Simulation summary

When Fe2Mn3 in R-3m (u: 5.7, double counting: fixed, bands: r2scan, kelvin: 600) is calculated with r²SCAN+DMFT at 600 K with U = 5.7 eV and a fixed double counting, paramagnetic, with an assumed rate for phonons, the paramagnet's resistivity at 600 K by DMFT is 106 μΩ cm and the paramagnet's Seebeck coefficient at 600 K by DMFT is 0.0 μV/K.
When Co5Fe3 in Cmmm (j: 0.3, double counting: fixed, bands: r2scan, kelvin: 600) is calculated with r²SCAN+DMFT at 600 K with J = 0.3 eV and a fixed double counting, paramagnetic, with an assumed rate for phonons (remark: with mostly assumed scattering), the paramagnet's resistivity at 600 K by DMFT is 26 μΩ cm.
We ran r²SCAN+DMFT at 600 K with J = 0.6 eV and a fixed double counting, paramagnetic, with an assumed rate for phonons on Cu2Sb-type AlGeMn (j: 0.6, double counting: fixed, bands: r2scan, kelvin: 600) and found that its paramagnet's resistivity at 600 K by DMFT is 271 μΩ cm and its paramagnet's Seebeck coefficient at 600 K by DMFT is -13 μV/K.
When Fe3Ga2Mn3 in P-6m2 (double counting: fixed, bands: r2scan, kelvin: 600) is calculated with r²SCAN+DMFT at 600 K with a fixed double counting, paramagnetic, with an assumed rate for phonons, the paramagnet's resistivity at 600 K by DMFT is 156 μΩ cm and the paramagnet's Seebeck coefficient at 600 K by DMFT is -1 μV/K.
We ran r²SCAN+DMFT at 600 K with J = 0.64 eV and a fixed double counting, paramagnetic, with an assumed rate for phonons on CoGaMn in I4mm (j: 0.64, double counting: fixed, bands: r2scan, kelvin: 600) and found that its paramagnet's resistivity at 600 K by DMFT is 143 μΩ cm and its paramagnet's Seebeck coefficient at 600 K by DMFT is -9 μV/K.
When Mn3Co4Ga in I4/mmm (j: 0.57, double counting: fixed, bands: r2scan, kelvin: 600) is calculated with r²SCAN+DMFT at 600 K with J = 0.57 eV and a fixed double counting, paramagnetic, with an assumed rate for phonons, the paramagnet's resistivity at 600 K by DMFT is 119 μΩ cm and the paramagnet's Seebeck coefficient at 600 K by DMFT is -9 μV/K.
When As3FeMn3Rh2 in Amm2 is calculated with r²SCAN+DMFT at 600 K with a fixed double counting, paramagnetic, with an assumed rate for phonons, the paramagnet's resistivity at 600 K by DMFT is 215 μΩ cm and the paramagnet's Seebeck coefficient at 600 K by DMFT is -10 μV/K.
We ran r²SCAN+DMFT at 600 K with a fixed double counting, paramagnetic, with an assumed rate for phonons on Fe3Ga4 in C2/m and found that its paramagnet's resistivity at 600 K by DMFT is 205 μΩ cm and its paramagnet's Seebeck coefficient at 600 K by DMFT is -3 μV/K.
We ran r²SCAN+DMFT at 600 K with J = 0.98 eV and a fixed double counting, paramagnetic, with an assumed rate for phonons on FeGeMn in P-3m1 (j: 0.98, double counting: fixed, bands: r2scan, kelvin: 600) and found that its paramagnet's resistivity at 600 K by DMFT is 187 μΩ cm and its paramagnet's Seebeck coefficient at 600 K by DMFT is -17 μV/K.
We ran r²SCAN+DMFT at 600 K with J = 0.2 eV and a fixed double counting, paramagnetic, with an assumed rate for phonons on Co3Ge2Mn in P-3m1 (j: 0.2, double counting: fixed, bands: r2scan, kelvin: 600) and found that its paramagnet's resistivity at 600 K by DMFT is 116 μΩ cm.
When FeIr3 in Pm-3m (j: 1.2, double counting: fixed, bands: r2scan, kelvin: 600) is calculated with r²SCAN+DMFT at 600 K with J = 1.2 eV and a fixed double counting, paramagnetic, with an assumed rate for phonons, the paramagnet's resistivity at 600 K by DMFT is 30 μΩ cm and the paramagnet's Seebeck coefficient at 600 K by DMFT is 0.0 μV/K.
We ran r²SCAN+DMFT at 600 K with a fixed double counting, paramagnetic, with an assumed rate for phonons on HfMn6Sn6 in P6/mmm and found that its paramagnet's resistivity at 600 K by DMFT is 213 μΩ cm.